Calculated properties

Formula	Space group	Case	Functional	Result
CuSn3O4	P4mm	+0.8% biaxial strain in the (001) plane	DFT-LDA	average DOS within approximately ±0.2 eV of the Fermi level 0.225 states/eV per atom
La2CdGe	Amm2	at the lattice parameters of La2CdSi	RPBE	average DOS within approximately ±0.2 eV of the Fermi level 1.131 states/eV per atom; avg. Fermi velocity vF 1.979 10⁵ m/s
CuHg4As3	P-6m2	-	DFT (PBEsol)	average DOS within approximately ±0.2 eV of the Fermi level 0.378 states/eV per atom
Sn2VSe3Te3	P3m1	-	DFT (PBE)	average DOS within approximately ±0.2 eV of the Fermi level 0.625 states/eV per atom; near-EF spin polarization 40.94 %; maximum local spin moment 1.509 μ_B